Within r²SCAN+rVV10, the reaction O-H* + Hf(NMe2)4 → O-Hf(NMe2)3* + HNMe2 (Hf(NMe2)4 = tetrakis(dimethylamido)hafnium) at a full inhibitor layer of pinacolborane (bound by HBpin + H* → BC6H12O2* + H2; 3.3 per nm²), less one molecule per cell, on a-HfO2 (6.7 OH/nm²) (A = 1.19 nm² per cell) (remark: a surface atom is drawn up, over an unknown barrier; an unconfirmed saddle; one patch of a glass that a learned potential made) is found to have a Bader charge of the reacting O atom at the transition state of -1.30 e, a Bader charge of the reacting H atom at the transition state of 0.55 e, a Bader charge of the reacting Hf atom at the transition state of 2.48 e and a Bader charge of the reacting N atom at the transition state of -1.24 e.